DFT results

alpha-quartz SiO2 (P3221), Mg on Si's site next to interstitial Li, net spin 1 μB at charge +2 and 2 μB at charge +1, in a metastable form at charge +1 | HSE06 (remark: it has rearranged away from the named sites; the same atoms are lower as another defect; a lower electronic state was found; such energies were too low in their lab check) | vertical PL energy, conduction band electron captured by the defect at q = +2 2.22 eV | vertical valence-band-to-defect transition energy, initial charge +2 5.60 eV
β-Ga2O3 (C2/m), S on O's site next to a vacancy of O, on the O site with 3 Ga neighbours at a mean 1.91 Å and the O site with 3 Ga neighbours at a mean 1.91 Å, net spin 0 μB at charge +2 and 1 μB at charge +1, in a metastable form at charge +2 | r2SCAN (remark: one charge is never the lowest (negative U); the host also self-traps holes; such energies were too low in their lab check) | vertical transition energy for radiative hole capture, initial charge state +1 0.97 eV
wurtzite AlN (P6<sub>3</sub>mc), aluminum-site rhenium (ReAl), spin magnetic moments of 2 and 1 μB in charge states +2 and +1, respectively | HSE06 (remark: such energies were too low in their lab check) | vertical PL energy, conduction band electron captured by the defect at q = +2 2.52 eV | vertical photoionization energy for electron emission from charge state +1 4.00 eV | vertical transition energy for radiative hole capture, initial charge state +1 1.60 eV | vertical valence-band-to-defect transition energy, initial charge +2 3.08 eV
ordered Hf<sub>0.5</sub>Zr<sub>0.5</sub>O<sub>2</sub> (Pc), hydrogen–tantalum complex (H<sub>i</sub>–Ta<sub>Hf</sub>), N↑ − N↓ equivalent to 0 μB at q = 0 and 1 μB at q = -1, higher-lying local minimum at q = -1 | DD-r2SCAN (remark: such values missed their lab check) | vertical PL energy, conduction band electron captured by the defect at q = 0 0.30 eV | vertical photoionization energy for electron emission from charge state -1 2.12 eV
monoclinic HfO<sub>2</sub>, hydrogen–tin complex (H<sub>i</sub>–Sn<sub>Hf</sub>), spin magnetic moments of 1 and 0 μB in charge states -2 and -3, respectively | DD-r2SCAN (remark: one charge is never the lowest (negative U); the pair isn't bound at some charges; such values missed their lab check) | vertical PL energy, conduction band electron captured by the defect at q = -2 0.43 eV | vertical photoionization energy for electron emission from charge state -3 2.97 eV
baddeleyite (O<sub>2</sub>Zr), zirconium-site technetium (TcZr), spin magnetic moments of 2 and 3 μB in charge states +1 and 0, respectively | DD-r2SCAN (remark: such values missed their lab check) | vertical PL energy, conduction band electron captured by the defect at q = +1 2.26 eV | vertical photoionization energy for electron emission from charge state 0 5.19 eV
4H-CSi, silicon-site iron (FeSi), h configuration on the Si sublattice, M(q = +1) = 3 μ_B, M(q = 0) = 4 μ_B | r2SCAN (remark: the spin is unsure; a lower electronic state was found; such energies were too low in their lab check) | vertical PL energy, conduction band electron captured by the defect at q = +1 1.89 eV | vertical photoionization energy for electron emission from charge state 0 2.46 eV | vertical transition energy for radiative hole capture, initial charge state 0 0.15 eV | vertical valence-band-to-defect transition energy, initial charge +1 0.71 eV
α-Al<sub>2</sub>O<sub>3</sub> (R-3c), interstitial tantalum atom (Ta<sub>i</sub>), spin magnetic moments of 2 and 1 μB in charge states +1 and 0, respectively | DD-r2SCAN (remark: such values missed their lab check) | vertical PL energy, conduction band electron captured by the defect at q = +1 0.51 eV | vertical photoionization energy for electron emission from charge state 0 3.70 eV | vertical transition energy for radiative hole capture, initial charge state 0 6.45 eV | vertical valence-band-to-defect transition energy, initial charge +1 9.64 eV
rutile TiO2 (P42/mnm), Re on Ti's site, net spin 0 μB at charge +3 and 1 μB at charge +2 | HISS (remark: depends on the cell's size; the host also self-traps holes; such values missed their lab check) | vertical transition energy for radiative hole capture, initial charge state +2 0.98 eV | vertical valence-band-to-defect transition energy, initial charge +3 3.16 eV
diamond cubic Si (Fd-3m), zinc–arsenic complex (ZnSi–AsSi), spin magnetic moments of 1 and 0 μB in charge states 0 and -1, respectively | r2SCAN (remark: less sure for a partly filled level; depends on the cell's size; such energies were too low in their lab check) | vertical PL energy, conduction band electron captured by the defect at q = 0 0.55 eV | vertical photoionization energy for electron emission from charge state -1 0.63 eV | vertical transition energy for radiative hole capture, initial charge state -1 0.15 eV | vertical valence-band-to-defect transition energy, initial charge 0 0.22 eV
wurtzite GaN, phosphorus–calcium complex (PN–CaGa), N↑ − N↓ equivalent to 1 μB at q = +2 and 0 μB at q = +1, higher-lying local minimum at q = +1 | HISS (remark: it has rearranged away from the named sites; one charge is never the lowest (negative U); such values missed their lab check) | vertical PL energy, conduction band electron captured by the defect at q = +2 2.07 eV | vertical photoionization energy for electron emission from charge state +1 3.77 eV | vertical transition energy for radiative hole capture, initial charge state +1 0.29 eV | vertical valence-band-to-defect transition energy, initial charge +2 1.99 eV
hexagonal La2O3 (P-3m1), vanadium (V, which isn't a vacancy) on La's site, net spin 2 μB at charge 0 and 3 μB at charge -1 | r2SCAN (remark: the host also self-traps holes; such energies were too low in their lab check) | vertical transition energy for radiative hole capture, initial charge state -1 1.63 eV